We ran MS2 on Nb3Se2 (I4/mmm) and found that its calculated VBM–CBM gap is 0.00 eV.

When a neutral carbon monovacancy (V_C) (site 3 of 6) in Hf3ZrC3N (Cm) (cell size N_atoms = 48) is calculated with r2SCAN meta-GGA, the N(E) within ~0.4 eV of E_F is 0.177 states/eV per atom.

When neutral interstitial hydrogen (H_i) in RbLiTe (P4/nmm) (cell size N_atoms = 48) is calculated with MN15-L, the net spin magnetisation per cell is 1 μB.

When a neutral yttrium monovacancy (V_Y) in Mg3Y2Cu (R-3m) (cell size N_atoms = 24) is calculated with r2SCAN meta-GGA, the N(E) within ~0.4 eV of E_F is 0.817 states/eV per atom.